First-principles data

* Pd2NiGe4 (R-3m), on the lattice of Pd2NiSn4: DFT (PBEsol) density of states within about 0.2 eV of the Fermi energy 0.521 states/eV per atom
* VFe2Pd6 (Fmmm), -3% uniaxial strain along [001]: DFT (PBEsol) (remark: doubtful) density of states within about 0.2 eV of the Fermi energy 0.785 states/eV per atom, spin polarization near E_F -45.01 %, maximum atom-resolved spin moment 2.863 μ_B, E(ε) − E(0) 5.145 meV/atom, tension-positive uniaxial stress -3.882 GPa
* diamond cubic Sn, +4.5% shear strain between [001] and [110]: r2SCAN meta-GGA density of states within about 0.2 eV of the Fermi energy 0.049 states/eV per atom, E(ε) − E(0) 6.754 meV/atom, shear stress component 1.355 GPa
* NiS2 (P63mc), -1.2% uniaxial strain along [11-20]: HISS density of states within about 0.2 eV of the Fermi energy 0.159 states/eV per atom
* Zr3Ir2RhGa3 (P-62m): r2SCAN meta-GGA density of states within about 0.2 eV of the Fermi energy 0.472 states/eV per atom
* Rb2CuTlF6 (Fm-3m): AM05 density of states within about 0.2 eV of the Fermi energy 0.296 states/eV per atom, spin polarization near E_F -65.08 %, maximum atom-resolved spin moment 0.298 μ_B
* Co2PdSi2 (P4/mbm), +2.4% biaxial strain in the (100) plane: LAK density of states within about 0.2 eV of the Fermi energy 0.533 states/eV per atom
* Fe3Ni (P4/mmm): MS0 density of states within about 0.2 eV of the Fermi energy 0.699 states/eV per atom, spin polarization near E_F -53.15 %, maximum atom-resolved spin moment 2.882 μ_B, energy per atom referenced to the R-3m structure -3.32 meV/atom